DFT results

PET-MAD-S 1.6 (machine-learned potential) run on GaPdYMg (space group F-43m) finished: longitudinal sound speed in the polycrystalline material = 4.095 km/s, polycrystalline shear wave velocity = 1.875 km/s, Debye temperature derived from elastic moduli = 234.0 K
LDA run on KAgB2O4 (space group Cm) (remark: doubtful: it includes the strain energy of another functional's geometry) finished: energy relative to the composition-weighted average of AgBO2 and KBO2 in their C2/m forms = 54.62 meV atom⁻¹
r2SCAN+D3(BJ)-ATM run on HfAl2O5 (space group C2/c) (remark: doubtful: it includes the strain energy of another functional's geometry) finished: formation enthalpy = -3.4 eV atom⁻¹
HSE06 run on Sr3Ag2Zn2P4 (space group P-3m1) finished: polycrystalline shear modulus in the Voigt-Reuss-Hill approximation = 40.42 GPa, Young's modulus (Voigt–Reuss–Hill average) = 99.73 GPa, elastic stiffness constant C11 = 132.6 GPa, elastic stiffness constant C12 = 43.29 GPa, elastic stiffness constant C13 = 30.22 GPa, elastic stiffness constant C33 = 97.91 GPa
LDA (VWN) run on 2H-WS2 (space group P63/mmc), +1.2% shear strain between [0001] and [11-20] finished: calculated lowest direct band-gap energy E_dir = 1.745 eV; vs experimental value: unstrained WS2 (P63/mmc): smallest direct gap 1.98 eV (300 K, A exciton transition energy, exciton binding not added)
PET-OMat-S (machine-learned potential) run on Li2O (space group Fm-3m) finished: lattice thermal conductivity at 300 K, averaged over x, y and z = 19.91 W/mK, isotopically pure lattice thermal conductivity κ_pure at 300 K, averaged over x, y and z = 20.62 W/mK
r²SCAN run on Sr3BaCl4I4 (space group I4mm) finished: mass density = 3.936 g/cm^3, average nearest-neighbor distance = 3.233 angstrom, cell parameter a = 7.660 angstrom, lattice constant c = 15.09 angstrom, mean bond length between the I site and its 10 nearest neighbours = 3.667 angstrom
HSE06+D3 run on TeAsBr (space group P63mc), on the lattice of TeAsCl (remark: without LO-TO splitting) finished: highest phonon wavenumber at q = 0 (without LO–TO splitting) = 256 cm⁻¹
r2SCANh run on MgBr2 (space group P63mc), at the lattice parameters of MgCl2 finished: calculated lowest direct band-gap energy E_dir = 6.414 eV; vs experimental value: unstrained MgBr2 (P-3m1): band gap 8.2 eV
r2SCAN+rVV10 run on W4S6TeSe (space group Cm) (remark: doubtful: it includes the strain energy of another functional's geometry) finished: energy relative to the composition-weighted average of W2S3Se and W2S3Te in their Pm forms = 0.641 meV atom⁻¹
PBEsol run on RuTiLiAs (space group F-43m) finished: elastic stiffness constant C44 = 104.9 GPa, ν_H = 0.309, longitudinal sound speed in the polycrystalline material = 6.002 km/s, polycrystalline shear wave velocity = 3.158 km/s, Debye temperature derived from elastic moduli = 444.1 K
PBEsol run on MgZnAl (space group P-62m) finished: electronic density of states near the Fermi level (within about 0.2 eV) = 0.345 states/eV per atom
SCAN run on SrAg2Se2 (space group P-3m1) finished: cell volume per atom = 25 Å3/atom
DSH run on SiSe2 (space group P21/c) finished: calculated band gap E_g = 4.0 eV; vs experimental value: SiSe2 (phase not stated): band gap 2.4 eV
TASK run on TlCs4I3Cl2 (space group P1) (remark: doubtful) finished: CBM effective mass = 1.55 m_0
PET-OMat-S (machine-learned potential) run on BaPd4O8 (space group R-3m) finished: cell volume per atom = 17 Å3/atom
PBEsol+D3 run on AlGa2In3Sb6 (space group C222) (remark: doubtful: it includes the strain energy of another functional's geometry) finished: formation enthalpy = -0.1 eV atom⁻¹
HSE06 run on Rb2HfFBr5 (space group I4mm) finished: calculated band gap E_g = 4.3 eV
PBEsol run on In4NPAs2 (space group P3m1), +1.5% (10-10) biaxial strain finished: cell volume per atom = 24 Å3/atom
rev-vdW-DF2 run on SnZrS4 (space group P3m1), SL with (m, n) = (1, 1) finished: lattice thermal conductivity at 300 K, averaged over x, y and z = 9.444 W/mK, basal-plane (⊥ c) lattice thermal conductivity at T = 300 K = 13.41 W/mK, lattice thermal conductivity κ_L along c at 300 K = 1.519 W/mK, isotopically pure lattice thermal conductivity κ_pure at 300 K, averaged over x, y and z = 9.621 W/mK
r²SCAN run on PbCdCu2S2Se2 (space group Fmm2) finished: electronic density of states near the Fermi level (within about 0.2 eV) = 0.226 states/eV per atom
PET-OMat-S (machine-learned potential) run on Ag3CuIn2 (space group Pm), +2.25% shear strain between [001] and [010] (remark: without LO-TO splitting) finished: highest phonon wavenumber at q = 0 (without LO–TO splitting) = 162 cm⁻¹
optB86b-vdW run on AuTiZr2 (space group P4/mmm), +0.8% (100) biaxial strain finished: electronic density of states near the Fermi level (within about 0.2 eV) = 0.890 states/eV per atom
LDA run on SnNbTi2 (space group Fm-3m) finished: formation enthalpy = -0.3 eV atom⁻¹
HSE06 run on Li2SrGeS2Se2 (space group C2), -1% (001) biaxial strain finished: calculated lowest direct band-gap energy E_dir = 2.620 eV
r²SCAN run on SnAgAu (space group P4/nmm) finished: ρ_ph(300 K) in the ab plane = 10.62 μΩ·cm, c-axis ρ_e-ph at 300 K = 13.44 μΩ·cm, λ_ep = 0.557, conduction-electron mean free path at 300 K = 9.287 nm
HSE12 run on GaW2C (space group P63/mmc), at a pressure of 6 GPa finished: electronic density of states near the Fermi level (within about 0.2 eV) = 0.366 states/eV per atom
BEEF-vdW run on Ag2CdGeS3Se (space group Cm) finished: cell volume per atom = 25 Å3/atom
r²SCAN run on ZrNi6Al (space group P4/mmm), +3% biaxial strain in the (110) plane, other dimensions held finished: electronic density of states near the Fermi level (within about 0.2 eV) = 0.767 states/eV per atom, strain-induced change in total energy = 27.90 meV atom⁻¹, average in-plane stress (tensile positive) = 11.60 GPa
rSCAN run on rutile-type RuO2, -1.5% (110) biaxial strain finished: electronic density of states near the Fermi level (within about 0.2 eV) = 0.525 states/eV per atom
PBEsol run on Al4GaN5 (space group Imm2), uniaxially strained by -0.5% along [100] finished: calculated band gap E_g = 3.0 eV
r²SCAN run on Zr2AlN (space group C2/m) finished: electronic density of states near the Fermi level (within about 0.4 eV) = 0.355 states/eV per atom, Γ-point frequency of the computational cell's topmost phonon branch = 513.1 cm⁻¹